Computed values

[r²SCAN-D4/SMD//B3LYP-D4] Ta–O bond cleavage in TaO(OH)2-OTaO(OH)2 (a cluster model of Ta2O5) by HF in aqueous solution, 6 further explicit waters, etchant at 1 mol/L, a path on which the metal first binds the new group (remark: this method missed its lab check; the change with temperature is unreliable; the metal has fewer neighbors than in many solids, so may react far more easily than its film; the metal may hold too few waters; ωB97M-V's barriers on metals are below measured ones; forms with a further bridge, which can be much lower, were left out): log10 of the pseudo-first-order Eyring rate constant per bond in s⁻¹ at 80 °C and 1 mol/L etchant = 3.8
[r²SCAN-D4/SMD//B3LYP-D4] Hf–O bond cleavage in Hf(OH)3-OHf(OH)3 (a cluster model of HfO2) by H3PO4 in aqueous solution, 2 further explicit waters, etchant at 1 mol/L, a path on which the metal first binds the new group (remark: this method missed its lab check; the change with temperature is unreliable; the metal has fewer neighbors than in many solids, so may react far more easily than its film; the metal may hold too few waters; ωB97M-V's barriers on metals are below measured ones; forms with a further bridge, which can be much lower, were left out): log10 of the pseudo-first-order Eyring rate constant per bond in s⁻¹ at 80 °C and 1 mol/L etchant = 6.0, log10 of the pseudo-first-order Eyring rate constant per bond in s⁻¹ at 160 °C and 1 mol/L etchant = 7.3
[PBE0-D3(BJ)/SMD//B3LYP-D4] splitting of the silicon model compound SiH(SiH3)2-SiH3 at the Si-Si bond by HF in water, 2 further explicit waters, etchant at 1 mol/L, direct path with no adduct (remark: this method missed its lab check; the change with temperature is unreliable): log10 of the pseudo-first-order Eyring rate constant per bond in s⁻¹ at 80 °C and 1 mol/L etchant = -8.9
[PBE0-D3(BJ)/SMD//B3LYP-D4] attack of water on SiF3-OSn(OH)3 (a cluster representing tin silicate) that breaks the Si–O bond in aqueous solution, 3 further explicit waters, in pure water, associative path (remark: this method missed its lab check; the change with temperature is unreliable; the metal has fewer neighbors than in many solids, so may react far more easily than its film; the metal may hold too few waters; forms with a further bridge, which can be much lower, were left out): log10 k (Eyring, per bond, k in s⁻¹, 80 °C, pure water) = 6.8, log10 k (Eyring, per bond, k in s⁻¹, 160 °C, pure water) = 7.6
[LC-ωPBE-D3(BJ)/SMD//B3LYP-D4] oxidation of the Si-Si bond in the silicon cluster model SiH(SiH3)2-SiH3 by aqueous H2O2/HCl, 3 further explicit waters, etchant at 1 mol/L, its parts already together, one-step oxidation (remark: this method missed its lab check): log10 of the reaction rate per bond in 1/s from the Eyring equation at 25 °C with the preassociated etchant complex at 1 M = -15.7
[LC-ωPBE-D3(BJ)/SMD//B3LYP-D4] aqueous cleavage of the Si-O bond of SiF-O at a corner of the prism Si6O9, on the edge between its two triangles, whose other corners bear H (a cluster model of SiO2) by HF with H3O⁺, 3 further explicit waters, etchant at 1 mol/L, its parts already together, associative path (remark: this method missed its lab check; the change with temperature is unreliable): log10 of the reaction rate per bond in 1/s from the Eyring equation at 80 °C with the preassociated etchant complex at 1 M = 1.1
[LC-ωPBE-D3(BJ)/SMD//B3LYP-D4] the aqueous cleavage of the Si-Si bond of SiH2(SiH3)-SiH3 (a cluster model of silicon) by HF, 4 further explicit waters, etchant at 1 mol/L, direct path with no adduct (remark: this method missed its lab check; the change with temperature is unreliable): log10 of the pseudo-first-order Eyring rate constant per bond in s⁻¹ at 80 °C and 1 mol/L etchant = -6.4
[LC-ωPBE-D3(BJ)/SMD//B3LYP-D4] the aqueous cleavage of the Si-O bond of Si(CH=CH2)(CH3)2-OSiH3 (a cluster model of a silylated oxide or low-k film) by acid hydrolysis with H3O⁺, 3 further explicit waters, etchant at 1 mol/L, direct path with no adduct (remark: this method missed its lab check; the change with temperature is unreliable; probably too high, as the hydronium must stay beside the bond): log10 of the pseudo-first-order Eyring rate constant per bond in s⁻¹ at 80 °C and 1 mol/L etchant = -2.1, log10 of the pseudo-first-order Eyring rate constant per bond in s⁻¹ at 160 °C and 1 mol/L etchant = -0.7
[PBE0-D3(BJ)/SMD//B3LYP-D4] aqueous-phase hydrolysis of the Ti-O linkage by water in the TiF3-OTi(OH)3 cluster representing TiO2, 3 further explicit waters, in pure water, hydrolysis (remark: this method missed its lab check; the change with temperature is unreliable; the metal has fewer neighbors than in many solids, so may react far more easily than its film; the metal may hold too few waters; ωB97M-V's barriers on metals are below measured ones; forms with a further bridge, which can be much lower, were left out): log10 k (Eyring, per bond, k in s⁻¹, 80 °C, pure water) = 5.9, log10 k (Eyring, per bond, k in s⁻¹, 160 °C, pure water) = 7.1
[DLPNO-CCSD(T)/CBS//B3LYP-D4 plus ωB97M-V/SMD solvation] Si–N bond-breaking reaction between H3PO4 and Si(NH2)2(OH)-NHSiH3 (silicon nitride in the cluster approximation) under aqueous conditions, no further explicit waters, etchant at 1 mol/L, associative path (remark: this method missed its lab check; the change with temperature is unreliable; probably overstates the barrier, as another protonated group would leave first; ωB97M-V's Si-N barriers are far below those from measured etch rates): log10 of the pseudo-first-order Eyring rate constant per bond in s⁻¹ at 80 °C and 1 mol/L etchant = 6.2, log10 of the pseudo-first-order Eyring rate constant per bond in s⁻¹ at 160 °C and 1 mol/L etchant = 7.6
[ωB97M-V/C-PCM//B3LYP-D4] reaction SiH(SiH3)2-SiH3 + HF2⁻ (Si-Si cleavage, aqueous, Si cluster model), 4 further explicit waters, etchant at 1 mol/L, associative path (remark: this method missed its lab check; the change with temperature is unreliable): log10 of the pseudo-first-order Eyring rate constant per bond in s⁻¹ at 80 °C and 1 mol/L etchant = -6.7
[PBE0-D3(BJ)/SMD//B3LYP-D4] acid hydrolysis of the Si–Cl bond in Si(SiH3)3–Cl (a cluster model of halogen-etched silicon) by H3O⁺ in aqueous solution, 4 further explicit waters, etchant at 1 mol/L, associative path (remark: this method missed its lab check; the change with temperature is unreliable; probably too high, as the hydronium must stay beside the bond): log10 of the pseudo-first-order Eyring rate constant per bond in s⁻¹ at 80 °C and 1 mol/L etchant = 3.5, log10 of the pseudo-first-order Eyring rate constant per bond in s⁻¹ at 160 °C and 1 mol/L etchant = 3.3
[LC-ωPBE-D3(BJ)/SMD//B3LYP-D4] etch reaction in which H2SO4 in water breaks the Zn-O bond of Zn(OH)(H2O)2-OZn(OH)(H2O)2 (a cluster mimicking IGZO, ITO or another oxide of In, Ga, Zn or Sn), 3 further explicit waters, etchant at 1 mol/L, its parts already together, a path on which the metal first binds the new group (remark: this method missed its lab check; the change with temperature is unreliable; the metal has fewer neighbors than in many solids, so may react far more easily than its film; the metal may hold too few waters; ωB97M-V's barriers on metals are below measured ones; forms with a further bridge, which can be much lower, were left out): log10 of the reaction rate per bond in 1/s from the Eyring equation at 80 °C with the preassociated etchant complex at 1 M = 8.2
[LC-ωPBE-D3(BJ)/SMD//B3LYP-D4] aqueous oxidation of the Ge-Ge bond of Ge(OGeH3)3-GeH3 (a cluster model of germanium under its native oxide) by HO2⁻, 3 further explicit waters, etchant at 1 mol/L, multistep oxidation (remark: this method missed its lab check; the change with temperature is unreliable; ωB97M-V's barriers for Ge and SiGe are far above those from measured etch rates): log10 of the pseudo-first-order Eyring rate constant per bond in s⁻¹ at 80 °C and 1 mol/L etchant = -4.6
[r²SCAN-D4/SMD//B3LYP-D4] In–N bond cleavage in In(OH)2(H2O)-NHIn(OH)2(H2O) (a cluster model of InN) by H3PO4 in aqueous solution, 3 further explicit waters, etchant at 1 mol/L, a path on which the metal first binds the new group (remark: this method missed its lab check; the metal has fewer neighbors than in many solids, so may react far more easily than its film; the metal may hold too few waters; ωB97M-V's barriers on metals are below measured ones; forms with a further bridge, which can be much lower, were left out): log10 of the pseudo-first-order Eyring rate constant per bond in s⁻¹ at 25 °C and 1 mol/L etchant = -0.1
[PBE0-D3(BJ)/SMD//B3LYP-D4] aqueous cleavage of the Si-Si bond of Si(OH)3-SiH2CH3 (a cluster model of carbon-doped silicon) by HF, 3 further explicit waters, etchant at 1 mol/L, associative path (remark: this method missed its lab check; the change with temperature is unreliable): log10 of the pseudo-first-order Eyring rate constant per bond in s⁻¹ at 80 °C and 1 mol/L etchant = -3.9
[r²SCAN-D4/SMD//B3LYP-D4] aqueous-phase Si–N bond cleavage by H2O in the silicon nitride model cluster Si(NH2)2(OH)-NHSiH3, 1 further explicit water, in pure water, associative path (remark: this method missed its lab check; the change with temperature is unreliable; ωB97M-V's Si-N barriers are far below those from measured etch rates): log10 k (Eyring, per bond, k in s⁻¹, 80 °C, pure water) = 3.1, log10 k (Eyring, per bond, k in s⁻¹, 160 °C, pure water) = 3.4
[PBE0-D3(BJ)/SMD//B3LYP-D4] aqueous cleavage of the Si-O bond of SiF-O at a corner of the cube Si8O12, whose other corners bear H (a cluster model of SiO2) by H3PO4, 3 further explicit waters, etchant at 1 mol/L, associative path (remark: this method missed its lab check; the change with temperature is unreliable): log10 of the pseudo-first-order Eyring rate constant per bond in s⁻¹ at 80 °C and 1 mol/L etchant = 1.1, log10 of the pseudo-first-order Eyring rate constant per bond in s⁻¹ at 160 °C and 1 mol/L etchant = 1.1
[LC-ωPBE-D3(BJ)/SMD//B3LYP-D4] reaction of H3O⁺(aq) with the TiO2 model cluster Ti(OH)3-OTi(OH)3 that hydrolyzes the Ti–O bond, no further explicit waters, etchant at 1 mol/L, hydrolysis (remark: this method missed its lab check; the change with temperature is unreliable; the metal has fewer neighbors than in many solids, so may react far more easily than its film; the metal may hold too few waters; with so few waters the barrier may be far off; ωB97M-V's barriers on metals are below measured ones; forms with a further bridge, which can be much lower, were left out): log10 of the pseudo-first-order Eyring rate constant per bond in s⁻¹ at 80 °C and 1 mol/L etchant = 5.7, log10 of the pseudo-first-order Eyring rate constant per bond in s⁻¹ at 160 °C and 1 mol/L etchant = 7.1
[r²SCAN-D4/SMD//B3LYP-D4] the aqueous cleavage of the Si-Ge bond of Si(OH)3-GeH3 (a cluster model of SiGe) by water (helped by H3PO4), 3 further explicit waters, etchant at 1 mol/L, associative path (remark: this method missed its lab check; the change with temperature is unreliable; ωB97M-V's barriers for Ge and SiGe are far above those from measured etch rates): log10 of the pseudo-first-order Eyring rate constant per bond in s⁻¹ at 80 °C and 1 mol/L etchant = -0.8, log10 of the pseudo-first-order Eyring rate constant per bond in s⁻¹ at 160 °C and 1 mol/L etchant = -0.3
[LC-ωPBE-D3(BJ)/SMD//B3LYP-D4] Ta-O bond breaking by F⁻(aq) in Ta2O5 modeled as a TaO(OH)2-OTaO(OH)2 cluster, 1 further explicit water, etchant at 1 mol/L, a path on which the metal first binds the new group (remark: this method missed its lab check; the change with temperature is unreliable; the metal has fewer neighbors than in many solids, so may react far more easily than its film; the metal may hold too few waters; with so few waters the barrier may be far off; ωB97M-V's barriers on metals are below measured ones; forms with a further bridge, which can be much lower, were left out): log10 of the pseudo-first-order Eyring rate constant per bond in s⁻¹ at 80 °C and 1 mol/L etchant = 5.7
[PBE0-D3(BJ)/SMD//B3LYP-D4] the aqueous cleavage of the Si-Cl bond of Si(SiH3)3-Cl (a cluster model of silicon after a halogen's etch) by HO2⁻ (keeping its O-O bond), 3 further explicit waters, etchant at 1 mol/L, associative path (remark: this method missed its lab check; the change with temperature is unreliable; rough, as its top isn't a saddle): log10 of the pseudo-first-order Eyring rate constant per bond in s⁻¹ at 80 °C and 1 mol/L etchant = 8.0
[ωB97M-V/C-PCM//B3LYP-D4] the aqueous cleavage of the Ge-Si bond of Ge(OH)F2-SiH3 (a cluster model of SiGe) by water, 3 further explicit waters, in pure water, associative path (remark: this method missed its lab check; the change with temperature is unreliable; ωB97M-V's barriers for Ge and SiGe are far above those from measured etch rates): log10 k (Eyring, per bond, k in s⁻¹, 80 °C, pure water) = -17.8, log10 k (Eyring, per bond, k in s⁻¹, 160 °C, pure water) = -13.7
[LC-ωPBE-D3(BJ)/SMD//B3LYP-D4] Si(OSiH3)2(OH)-OH + OH⁻ Si-O bond-cleavage step in water, on a cluster model of SiO2, 3 further explicit waters, etchant at 1 mol/L, associative path (remark: this method missed its lab check; the change with temperature is unreliable): log10 of the pseudo-first-order Eyring rate constant per bond in s⁻¹ at 80 °C and 1 mol/L etchant = 3.5